Formula	Symmetry	Functional	Volume [Å³ per atom]
Pd6TiCa	P4/mmm	r²SCAN	15.9
PaCsSe2	P21/m	r2SCAN+rVV10	32.1
La3PtSb	Pnma	r2SCAN+rVV10	31.4
Mn4Rh4Pt5	I4/m	r²SCAN	14.4
Ce2O2BrCl	P4mm	r2SCAN+U	20.2
Zn3Cu12Ge	P4/mmm	r²SCAN	12.0
Ba3Sr2Cl10	R-3m	r2SCAN+rVV10	30.6
La2Pt4Zn5	Fmmm	r²SCAN	19.1
HfMoCr4	F-43m	r²SCAN	13.7
PuMg4N5	I4/m	r²SCAN	10.8
AuAg2Pd9	P4/mmm	r²SCAN	15.5
C7H7NO4Se	P212121	r2SCAN+rVV10	9.9
Hg2LiCs3Cl9	P-3m1	r2SCAN+rVV10	27.6
ZnNiLa2C	P4/mmm	r²SCAN	21.1
FeCo16NiS16	P4/mmm	r²SCAN	13.6
PuCuCs2I6	C2/m	r2SCAN+U	44.8